Computed values

* Zr2Rh4NiPd (Cmmm): MACE-MPA-0 (machine-learned potential) cell volume per atom 15.5 Å3/atom
* CaMg2P2 (I4/mmm): PBEsol cell volume per atom 20.8 Å3/atom
* PdNi2Zn (P4/mmm): PET-OMat-S (machine-learned potential) cell volume per atom 12.6 Å3/atom
* Ta3PbC (Cmcm): HISS cell volume per atom 16.7 Å3/atom
* HfZrVS6 (P312): r2SCAN+D3(BJ) cell volume per atom 20.7 Å3/atom
* Pb2Sn3HgTe6 (C2/m), -1.6% uniaxial strain along [010]: PBEsol cell volume per atom 31.0 Å3/atom
* TiGeO4 (I41/amd): PET-OMat-S+D3(BJ) (machine-learned potential) cell volume per atom 10.6 Å3/atom
* HoNi3B2 (P6/mmm): r2SCAN (remark: not the ground state) cell volume per atom 11.0 Å3/atom